Compound	Case	Method	Remark	net Hf loading per cycle at T = 300 °C [atoms/nm²]	net Si loading per cycle at T = 300 °C [atoms/nm²]	net Hf loading per cycle at T = 400 °C [atoms/nm²]	net Si loading per cycle at T = 400 °C [atoms/nm²]
thermal ALD of HfSi on Si-terminated HfSi(210) (axes b < c < a) from HfI4, then SiHCl3, then H2	doses: 10 Pa for 2 s then 100 Pa for 10 s then 100 Pa for 10 s, with 5 s purges	a mean-field microkinetic model on RPBE//rev-vdW-DF2 (worse than guessing on published processes)	this model missed its lab check; some by-products' volatility is assumed; no growth of HfSi; that may be false, as this functional puts deposition too far uphill	0.00	0.00	0.044	0.044